rev-vdW-DF2 gives Rh(CH2CHCH2)(CO)2 adsorbed on Al/Rh-terminated RhAl(110) precovered with 2.0 CH3CH(CH2)CH3 per nm² (1.01 nm² cell) (remark: the layer rearranges into a higher form than its reference, and a lower one may exist) a shortest Rh–Al bond length between adsorbate and surface of 2.37 Å, a shortest Rh(adsorbate)–Rh(surface) bond length of 2.78 Å, a shortest C–Rh bond length between adsorbate and surface of 2.04 Å, a largest Rh-C bond length inside the adsorbate of 2.42 Å, a longest carbon-carbon bond length in the adsorbate of 1.48 Å and an intra-adsorbate C–O bond length of 1.18 Å.